First-principles data

ZrMo₃N₄ (P-6m2, #187) by r2SCAN meta-GGA (remark: without LO-TO splitting) → top optical phonon 673 cm⁻¹
AlInN₂ (P3m1, #156) by GGA-PBEsol (remark: without LO-TO splitting) → top optical phonon 707 cm⁻¹